With r²SCAN (our DFT code, on a learned potential's structure, cutoff ev: 500, lead ang: 30, mesh ang: 28, transmission mesh ang: 130), we obtain for a Ru (10-12) grain boundary with O at interstitial site 1, substitutional C at the loose site and substitutional S at the tight site a specific resistance of 1.073 fΩ m².

With DFT-r2SCAN, we obtain for sample 3 of the Si/amorphous Ti0.50Si0.50 junction with Si replaced by Al at site 1 of the film (neighbour shell of 4 Ti and 3 Si) a volume added by the dopant of 0.532 Å³, an energy left once the dopant is taken out of 0.00094 eV and a volume change left once the dopant is taken out, in size of 0.075 Å³.

With HSE06 (VASP, on relaxed structures, arrangements: 3, test path: True), we obtain for S migrating via a Si⁴⁺-N-Si⁴⁺ linkage, with N on the O site, in model B of amorphous SiO2 strained by -2.1% (across linkage 1, Si-O-Si 114°) a migration barrier of 0.65 eV.

With a tunnelling model on HSE06 with spin–orbit coupling, we obtain for sample 1 of the contact of amorphous Hf0.50Si0.50 on silicon with Si replaced by B at plane 2, site 2 (4 Si neighbours) a log10 of the contact resistivity in Ω cm² of -8.96.

With DFT-r2SCAN, we obtain for P for Si in the film (site 1, with 1 Co and 4 Si as neighbours) at a contact of amorphous Co0.50Si0.50 on Si, sample 2 a volume added by the dopant of 1.33 Å³, an energy left once the dopant is taken out of 0.0012 eV and a volume change left once the dopant is taken out, in size of 0.55 Å³.

Calculations on oxygen on a monolayer of Re on Ir on Re(0001) with the mean of r²SCAN and BEEF-vdW yield a O adsorption energy at 1/4 ML of -3.57 eV and an energy of swapping the top two layers under oxygen of 0.57 eV/atom.

Calculations on a Σ9(221) grain boundary in Rh with B in hole 1 and N in hole 2 and S in hole 3 with r²SCAN (CP2K, on a learned potential's structure, mesh ang: 40, transmission mesh ang: 220) yield a specific resistance of 0.792 fΩ m².

Calculations on Li diffusion (q = +1) via the O–Si⁴⁺–O path around site 30 (∠Si–O–Si = 161° and 154°) in Si(001)/SiO2 interface model A with r²SCAN (VASP, relaxed, cutoff ev: 650, force limit: 0.015) yield a migration barrier of 0.92 eV.

Calculations on the Σ = 27 (115) copper grain boundary with LDA (CP2K, on a learned potential's structure, transmission mesh ang: 130) yield a specific resistance of 0.083 fΩ m².

With CCSD(T) at the basis limit, we obtain for H3Si–OSiH3 bond insertion by Si(SiH3)2 an insertion barrier of -28.37 kJ/mol and a reaction energy of -208.52 kJ/mol.

Calculations on chemisorbed oxygen on Ir/Pt(111) capped with one monolayer of Pt with PET-MAD (a learned potential, free layers: 5, layers: 8) yield a O adsorption energy at 1/4 ML of -2.15 eV, a O adsorption energy from 1/4 to 1/2 ML of -1.51 eV, a O adsorption energy from 1/2 to 1 ML of -0.41 eV and a upright O vibration at 1/4 ML of 461 cm⁻¹.

With the mean of r²SCAN and BEEF-vdW, we obtain for the O/Ir(111) system at an applied strain of +1.3% a O adsorption energy at 1/4 ML of -1.68 eV, a O adsorption energy from 1/4 to 1/2 ML of -1.37 eV, a O adsorption energy from 1/2 to 1 ML of -0.55 eV, a change in work function at 1/4 ML of 0.16 eV, a upright O vibration at 1/4 ML of 466 cm⁻¹ and an energy of swapping the top two layers under oxygen of 0.00 eV/atom.

Calculations on C for Si in the film (site 1, with 1 Ti and 3 Si as neighbours) at a contact of amorphous Ti0.50Si0.50 on Si, sample 4 with HSE06 with spin–orbit coupling yield a segregation energy from the bulk of -0.71 eV and a shift of the electron barrier of 0.037 eV.

With the mean of r²SCAN and BEEF-vdW, we obtain for O* on -5%-strained Ir/Ir/Os(0001) a O adsorption energy at 1/4 ML of -1.50 eV, a upright O vibration at 1/4 ML of 555 cm⁻¹ and an energy of swapping the top two layers under oxygen of 0.00 eV/atom.

Calculations on Si0.5Ge0.5 contacted by amorphous Ti0.50(Si,Ge)0.50 (sample 22) with P in place of Ge at site 3 of plane 5 (neighboring atoms: 2 Ge, 2 Si) with HSE06 with spin–orbit coupling yield a segregation energy from the bulk of -0.44 eV and a shift of the electron barrier of -0.886 eV.

Calculations on a Σ27(115) iridium grain boundary with boron segregated to interstitial position 1, sulfur to the spacious substitutional position and silicon to the tight one with DFT-r2SCAN yield a segregation energy per defect of -1.67 eV, a boundary energy of -0.42 J/m², an excess volume of 1.24 Å and a specific resistance of 1.009 fΩ m².

With DFT-r2SCAN, we obtain for a (31-40) GB in Ru (configuration 2) with S and O interstitials at sites 1 and 3, respectively an excess volume of 0.692 Å and a specific resistance of 1.010 fΩ m².

With BEEF-vdW (VASP), we obtain for O_ads on Ru(0001) (O2 dose 3 L, dosing temperature 300 K) an adsorption energy of the last O atoms of -2.12 eV and a mean O adsorption energy of -2.41 eV.

With DFT-r2SCAN, we obtain for sample 4 of the contact of amorphous Ni0.50Si0.50 on silicon with Si replaced by As at plane 3, site 3 (4 Si neighbours) a volume added by the dopant of 2.38 Å³, an energy left once the dopant is taken out of 0.00042 eV and a volume change left once the dopant is taken out, in size of 0.32 Å³.

Calculations on Ga for Ge in plane 1 (site 4, with 3 Ti, 2 Ge and 1 Si as neighbours) at a contact of amorphous Ti0.50(Si,Ge)0.50 on Si0.5Ge0.5, sample 9 with HSE06 with spin–orbit coupling yield a segregation energy from the bulk of -0.78 eV and a shift of the electron barrier of 0.161 eV.

Calculations on P for Si in plane 2 (site 1, with 4 Si as neighbours) at a contact of amorphous Ti0.50Si0.50 on Si, sample 1 with DFT-r2SCAN yield a volume added by the dopant of -0.214 Å³, an energy left once the dopant is taken out of 0.00059 eV and a volume change left once the dopant is taken out, in size of 0.022 Å³.

Calculations on O_ads on Ti(0001) (O2 dose 1000 L, dosing temperature 300 K) with kinetic Monte Carlo on r²SCAN (VASP) yield an oxygen coverage of 1 ML.

Calculations on a Σ9(114) grain boundary in Mo with substitutional S at the loose site with r²SCAN (VASP, on a learned potential's structure, coarse mesh) yield a segregation energy per defect of -1.58 eV and a boundary energy of 0.92 J/m².

Calculations on In for Si in the film (site 22, with 8 Ti and 2 Si as neighbours) at a contact of amorphous Ti0.50Si0.50 on Si, wide sample 4 with a tunnelling model on HSE06 with spin–orbit coupling yield a log10 of the contact resistivity in Ω cm² of -8.04.